First-principles data

A (10-11) slab of rhombohedral intermetallic Au4Zn (R-3m, no. 166) (t_film = 7.5 Å) was studied in HISS (remark: doubtful: it includes the strain energy of another functional's geometry), where its surface energy per unit area equals 0.94 J/m^2.
Within DFT (LDA), the (11-20) surface of Ti2NbAl3 (P-3m1) (9.0 Å film) is found to have a workfunction of 4.55 eV.
Within DFT (r2SCAN), the (010) surface of Rh3Co7 (Amm2) (12.8 Å film) is found to have a magnetic moment per atom of 1.59 Bohr magnetons per atom.
A substitutional bismuth impurity in face-centered cubic Pt (site fraction 1/27) was studied in SevenNet-0 (machine-learned potential), where its substitutional energy equals 0.07 eV.
Within r2SCAN+D3(BJ), a silver-for-zinc substitution in monoclinic intermetallic BaZnSn2 (C2/c, no. 15) (site fraction 1/8) is found to have a substitutional energy of 0.03 eV.
Within hybrid DFT (HSE06), a selenium-for-phosphorus substitution (site 1 of 2) in monoclinic ordered MgSnP1.5As0.5 (C2, no. 5) (site fraction 1/12) is found to have a theoretical largest spacing between adjacent energy levels near the Fermi level of 1.384 eV and a theoretical energy gap between occupied and unoccupied states of 0.000 eV.
Within HISS, orthorhombic Sr2Pd3ZnSi4 (strontium palladium zinc silicide) (C222, no. 21) is found to have an electronic density of states near the Fermi level (within about 0.4 eV) of 0.316 states/eV per atom.
A (11-20) slab of trigonal Cs3F2Cl (P-3m1, no. 164) (t_film = 11.0 Å) was studied in DFT (PBEsol), where its IP equals 5.16 eV.
Within DFT (r2SCAN), a (0 1 0) slab of orthorhombic VNbO4 (vanadium niobium oxide) (Pbcn, no. 60) (t_film = 11.5 Å) is found to have a mean nearest-neighbor separation of 1.892 Å, a film thickness measured between the outermost atomic centers of 10.39 Å and a shortest nearest-neighbor distance of 1.849 Å.
monoclinic intermetallic Ni2ZnSn3Pb (Cm, no. 8) was studied in DFT (PBEsol), where its electronic density of states near the Fermi level (within about 0.4 eV) equals 0.404 states/eV per atom, its Hill-averaged shear modulus GH equals 35.88 GPa, its Young's modulus (Voigt–Reuss–Hill average) equals 94.15 GPa, its highest Gamma-point phonon wavenumber of the calculated cell equals 217.5 cm⁻¹, its ΔE_mix vs. R-3m Ni2ZnSn4 and R-3m Ni2ZnPb4 equals 8.938 meV/atom and its isotropic Poisson ratio (VRH) equals 0.312.
A neutral bismuth monovacancy in tetragonal intermetallic La2AgBi (P4/mmm, no. 123) (32 atoms per supercell) was studied in DFT (r2SCAN), where its electronic density of states near the Fermi level (within about 0.4 eV) equals 0.939 states/eV per atom.
A two-dimensional crystal of rhombohedral MnS2 (manganese sulfide) (R-3m, no. 166) (2 monolayers) was studied in vdW-DF2, where its magnetic moment per atom equals 0.98 Bohr magnetons per atom.
A film, in (110) orientation, of intermetallic PtAu3 (slab thickness ca. 8 Å, Miller indices {100} referred to the underlying cubic lattice) was studied in DFT (PBEsol), where its a-axis length equals 4.072 Å, its cell parameter along the b axis equals 8.050 Å, its mean nearest-neighbor separation equals 2.792 Å and its thickness excluding van der Waals radii equals 6.171 Å.
Within r2SCAN+SOC, a (11-20) slab of rhombohedral Ga4AlN2P3 (R3m, no. 160) (t_film = 7.2 Å) (remark: doubtful: it includes the strain energy of another functional's geometry) is found to have a surface energy per unit area of 0.56 J/m^2.
Within HISS, a (0 0 1) slab of tetragonal intermetallic Ni8Al (I4/mmm, no. 139) (t_film = 7.0 Å) is found to have a theoretical band gap of 0.00 eV.
The (110) surface of Ti6C3O2 (C2/m) (13.0 Å film) was studied in DFT (r2SCAN), where its workfunction equals 3.16 eV.
A (1 0 0) slab of monoclinic AcHO2 (P2_1/m, no. 11) (t_film = 4.3 Å) was studied in DFT (PBEsol), where its theoretical band gap equals 3.05 eV.
A neutral magnesium monovacancy (site 2 of 2) in rhombohedral Mg2ScSbO6 (R3, no. 146) (40-atom supercell, elemental reference states) was studied in DFT (PBEsol), where its defect formation enthalpy ΔHf equals 8.97 eV.
Within MACE-MPA-0 (machine-learned potential), a neutral magnesium self-interstitial in monoclinic ordered Mg0.25Cd0.5Hg0.25Te (Pm, no. 6) (32-atom supercell, elemental reference states) is found to have a defect formation enthalpy ΔHf of -0.18 eV.
Within LAK, a neutral antimony monovacancy in tetragonal InB4PSb4 (I-4, no. 82) (30 atoms per supercell) is found to have a theoretical largest spacing between adjacent energy levels near the Fermi level of 0.564 eV and a theoretical energy gap between occupied and unoccupied states of 0.000 eV.
A (0 0 1) slab of tetragonal intermetallic Ta2Al (I4_1/amd, no. 141) (t_film = 19.4 Å) was studied in DFT (PBEsol), where its theoretical band gap equals 0.00 eV. Experiment gives bulk Ta2Al (P42/mnm) a band gap of 0 eV (metallic, no gap).
A neutral nitrogen monovacancy (next to 4 In) in monoclinic In4Al2N5As (Cm, no. 8) (36 atoms per supercell) was studied in DFT (LDA), where its electronic density of states near the Fermi level (within about 0.4 eV) equals 0.160 states/eV per atom.
Within DFT (PBEsol), a neutral arsenic monovacancy (site 1 of 2) in trigonal Ga3NPAs (P3m1, no. 156) (36-atom supercell, elemental reference states) is found to have a defect formation enthalpy ΔHf of 1.84 eV.
LiCu3 (Pm-3m) was studied in vdW-DF3-opt1, where its electronic density of states near the Fermi level (within about 0.4 eV) equals 0.295 states/eV per atom.